{"formula": "[TaOCl2(OH)3]²⁻ dianion in the aqueous phase", "case": "geometry: distorted octahedral, multiplicity: 1", "xc": "ωB97M-V/SMD//B3LYP-D4 with no outer waters", "minimum Ta–Cl Wiberg bond order": 0.28, "max. WBI(Ta–Cl)": 0.51, "Ta–oxo Wiberg bond index": 1.67, "tantalum–hydroxo Wiberg bond order (WBO)": 0.74}